Computed values

Task: estimate the r²SCAN+SOC result for a Hf dopant on a Ca site in cubic Ca3InO (Pm-3m) (1 in 21) (remark: doubtful: it includes the strain energy of another functional's geometry).
Answer: energy of substitution 0.73 eV

Q: What does DFT (PBEsol) give for a Sn dopant on a Si site in tetragonal Cr4Al13Si4 (I-4m2) (1 in 8)?
A: The energy of substitution is 1.43 eV.

Task: estimate the SevenNet-0+D3(BJ) (machine-learned potential) result for Br substituting for I (next to 6 Ca) in SrCaNI (P-6m2) (1 in 8).
Answer: energy of substitution -0.59 eV

Q: What does r²SCAN+D3(BJ) give for Se substituting for Sb (next to 4 In) in In4AlAs3Sb2 (R3m) (1 in 8)?
A: The energy of substitution is -0.45 eV.

Task: estimate the MACE-MPA-0 (machine-learned potential) result for a Li dopant on a Pd site in tetragonal Y2RhPd (P4/mmm) (1 in 8).
Answer: energy of substitution 1.68 eV

Task: estimate the DFT (PBEsol) result for an As dopant on a S site in tetragonal Mg2CuGaS4 (I-42m) (1 in 16) (remark: doubtful).
Answer: energy of substitution 2.52 eV

Q: What does hybrid DFT (HSE06) give for a vanadium dopant on a Nb site (site 2 of 2) in orthorhombic NbIr (Pmma) (1 in 12)?
A: The energy of substitution is 0.20 eV.

Q: What does r²SCAN+SOC give for Al substituting for Si in Ta2RuSi2 (C2/m) (1 in 12) (remark: doubtful: it includes the strain energy of another functional's geometry)?
A: The energy of substitution is 0.79 eV.